Calculated properties

Ra₂LaSbO₆ (space group Fm3̄m) / r²SCAN / enthalpy of formation: -2.81 eV per atom
ZnGa₂SnN₄ (space group Pc) / r²SCAN / density: 6.37 g cm⁻³ / formation energy with respect to competing phases: 5 meV per atom / cohesive energy (E_coh): 4.06 eV per atom